First-principles data

Q: What does optB88-vdW give for CaAuAs (P-6m2)?
A: The lowest Γ-point phonon frequency excluding acoustic modes (imaginary reported as negative) is -34.34 cm^-1.

Q: What does DFT (PBEsol) give for CsMgSbBr6 (P312) (at 1.5 GPa)?
A: The cell volume per atom is 34.8 Å³ per atom.